Computed values

Compound  System  Theory  Energy of the S = 1 state relative to the S = 0 state [kJ/mol]
gaseous Ti(C15H27NSi)(C4H6) (C15H27NSi has SMILES Cc1c(C)c(C)[c-]([Si](C)(C)[N-]C(C)(C)C)c1C, C4H6 has SMILES C=CC=C)  from the crystal with space group P212121, 4 formula units per primitive cell, an ordered model of a disordered crystal  r2SCAN on an unrelaxed geometry taken from a crystal  174